Calculated properties

When SrCaS6 (strontium calcium sulfide) [P-4, tetragonal] is calculated with AFQMC, the cohesive energy (E_coh) is 3.879 eV atom⁻¹. We ran AFQMC on beryllium monoxide [Fm-3m, cubic] and found that its cohesive energy (E_coh) is 5.668 eV atom⁻¹. Experiment gives BeO (hexagonal, P63mc) a cohesive energy of 6.0403 eV per atom (0 K). When LiCa2AlO4 (lithium calcium aluminum oxide) [I-42m, tetragonal] is calculated with AFQMC, the cohesive energy (E_coh) is 5.393 eV atom⁻¹. We ran AFQMC on Mg2SeTe [R-3m, rhombohedral] and found that its cohesive energy (E_coh) is 3.280 eV atom⁻¹. We ran AFQMC on Li2BaCaP2 (lithium barium calcium phosphide) [P-3m1, trigonal] and found that its cohesive energy (E_coh) is 3.436 eV atom⁻¹. When CsTlO2 [R-3m] is calculated with AFQMC, the cohesive energy (E_coh) is 3.225 eV atom⁻¹. We ran AFQMC on Ca4H6BrCl [C2/m, monoclinic] and found that its cohesive energy (E_coh) is 3.122 eV atom⁻¹. We ran AFQMC on BiGaO3 (bismuth gallium oxide) [Pmc21, orthorhombic] and found that its cohesive energy (E_coh) is 4.412 eV atom⁻¹. When gray elemental selenium is calculated with AFQMC, the cohesive energy (E_coh) is 2.596 eV atom⁻¹. As measured, it has a cohesive energy of 2.35 eV per atom (sublimation energy). When Be4TeSe3 [Amm2] is calculated with AFQMC, the cohesive energy (E_coh) is 3.836 eV atom⁻¹. When KHBr2 [R-3m, rhombohedral] is calculated with AFQMC, the cohesive energy (E_coh) is 2.575 eV atom⁻¹. When barium bromide iodide [F-43m, cubic] is calculated with AFQMC, the cohesive energy (E_coh) is 3.865 eV atom⁻¹. When LiMg2AlO4 (lithium magnesium aluminum oxide) [I-42m, tetragonal] is calculated with AFQMC, the cohesive energy (E_coh) is 5.364 eV atom⁻¹. We ran AFQMC on CaCdO2 (calcium cadmium oxide) [P4/mmm, tetragonal] and found that its cohesive energy (E_coh) is 4.373 eV atom⁻¹. When BaCaGe2O6 [Fm-3m, cubic] is calculated with AFQMC, the cohesive energy (E_coh) is 5.215 eV atom⁻¹. When Sr2BeN2 [I4/mmm] is calculated with AFQMC, the cohesive energy (E_coh) is 4.242 eV atom⁻¹. When Sn2STeSe2 [Cm, monoclinic] is calculated with AFQMC, the cohesive energy (E_coh) is 3.207 eV atom⁻¹. When LiHClBr [Cm, monoclinic] is calculated with AFQMC, the cohesive energy (E_coh) is 2.859 eV atom⁻¹. When cubic calcium metagermanate perovskite [Pm-3m, cubic] is calculated with AFQMC, the cohesive energy (E_coh) is 5.293 eV atom⁻¹. When B1 potassium fluoride is calculated with AFQMC, the cohesive energy (E_coh) is 3.830 eV atom⁻¹. Experiment gives it a cohesive energy of 175.8 kcal/mol. When BiSbTe2Br2 [Pm, monoclinic] is calculated with AFQMC, the cohesive energy (E_coh) is 2.606 eV atom⁻¹. We ran AFQMC on CsGeO6I [P312, trigonal] and found that its cohesive energy (E_coh) is 3.675 eV atom⁻¹. We ran AFQMC on zinc orthosilicate [I-42m, tetragonal] and found that its cohesive energy (E_coh) is 4.941 eV atom⁻¹. We ran AFQMC on LiHTe [P21/m, monoclinic] and found that its cohesive energy (E_coh) is 2.553 eV atom⁻¹.